vdW-DF-C09 predicts that the (0001) surface of hcp Ir (P63/mmc) (15.6 Å film) has a density of electronic states g(E) within roughly 0.2 eV on either side of the Fermi level of 1.282 states/eV per atom.
rev-vdW-DF2 predicts that an atomically thin sheet of CdI2-type FeBr₂ (P3̄m1) (3 layers) has a net magnetic moment μ of 1.33 Bohr magnetons per atom.